Computed values

| compound | space group | case | functional | remark | result |
|---|---|---|---|---|---|
| Ga on S's site in free-standing monolayer GaS | - | - | dielectric-dependent range-separated hybrid r²SCAN | the defect holds the carrier little better than the perfect sheet does; the same atoms are lower as another defect; such values missed their lab check | (2+/+) double donor level above the valence band 0.21 eV; (2+/+) double donor level below the conduction band 4.09 eV; position of the +2/+1 defect transition level relative to E_vac -7.13 eV |
| zirconia | #137 | Bi_Zr center | DD-RSH-CAM | spin-orbit coupling matters here, and is left out; this method missed its lab check | (+/−) transition level above the valence band 2.79 eV; (+/−) transition level below the conduction band 3.88 eV |
| zinc selenide | - | Clᵢ center | r²SCAN with HSE06 band edges | a lower state may be missing; the host's gap may be too narrow | (+/−) transition level above the valence band 1.31 eV; (+/−) transition level below the conduction band 1.11 eV |
| Se on Sn's site in free-standing monolayer 1T-SnSe2 | - | - | dielectric-dependent range-separated hybrid r²SCAN | the defect holds the carrier little better than the perfect sheet does; an unsure charge correction; a charge is only barely stable; such values missed their lab check | (2+/0) transition level above the valence band 0.34 eV; (2+/0) transition level below the conduction band 2.02 eV; position of the +2/0 defect transition level relative to E_vac -6.70 eV |
| ferroelectric lithium tantalate | #161 | P_O center | r²SCAN with HSE06 band edges | an unsure finite-size correction; the host's gap is unsure; this method missed its lab check | (7+/5+) transition level above the valence band 2.71 eV; (7+/5+) transition level below the conduction band 2.73 eV |
| free-standing 1T-SnS₂ monolayer with Be at the Sn site | - | - | dielectric-dependent range-separated hybrid r²SCAN | such values missed their lab check | (0/2−) transition level above the valence band 2.71 eV; (0/2−) transition level below the conduction band 0.87 eV; position of the 0/-2 defect transition level relative to E_vac -5.32 eV |
| sinoite (disilicon dinitride oxide) | - | Na_Si center | HSE06 | the host's gap may be too narrow | (−/2−) double acceptor level above the valence band 2.57 eV; (−/2−) double acceptor level below the conduction band 4.03 eV; (2−/3−) triple acceptor level above the valence band 2.98 eV; (2−/3−) triple acceptor level below the conduction band 3.62 eV |
| HfO2 | Pca21 | interstitial Mg | HSE06 | the carriers may be the host's own; a lower state may be missing; the host's gap may be too narrow; this method missed its lab check | (2+/0) transition level above the valence band 5.00 eV; (2+/0) transition level below the conduction band 1.07 eV |